Compound	Space group	Functional	Bulk modulus B [GPa]
Ga5Al2P3Sb4	R3m	MACE-MPA-0 (machine-learned potential)	59
La$_{2}$Bi$_{2}$In$_{2}$O	I4/mmm	HSE06	39